DFT results

InGaAl2N4 [C2/m, monoclinic]
functional: GGA-PBEsol
remark: doubtful
directional harmonic mean hole mass ⟨1/mh*⟩⁻¹: 0.849 mₑ